Simulation summary

[SevenNet-l3i5 (machine-learned potential)] (11-20)-oriented NiAs-type CrSb surface (P63/mmc), 6.0 Å thick film: surface energy σ = 1.14 J/m2
[PBE+D3(BJ)] In3GaSe2S2 (R3m): unit-cell edge length a = 3.888 Å, c = 48.52 Å
[DFT (PBE)] ordered Mg0.25Zn0.75O (Cm): V/N = 12.3 A^3/atom
[DFT (PBE)] Mo3B2 (P4/mbm): unit-cell edge length a = 6.024 Å, c = 3.161 Å, D_calc = 8.961 g/cc, mean distance to the closest neighbouring atom = 2.199 Å, shortest nearest-neighbor distance = 1.920 Å [lab value: a = 6, c = 3.1 Å (tetragonal), density 9.08 g/cm³ (X-ray density from lattice constants)]
[DFT (PBEsol)] (100)-oriented Co2ZrSi2 surface (I4/mmm), 7.4 Å thick film: workfunction = 4.61 eV
[DFT (PBEsol)] Ta3Nb4VC8 (Cm): density of electronic states g(E) within roughly 0.4 eV on either side of the Fermi level = 0.735 states/eV per atom
[DFT-LDA] SnSi3 (P3m1), (11-20) surface, 8.0 Å film, hydrogen-capped: electron affinity = 3.32 eV
[HSE06@PBE] Sr2NBr (R-3m): calculated widest band gap in the vicinity of the Fermi level = 2.912 eV, calculated E_gap (HOMO-LUMO) = 2.912 eV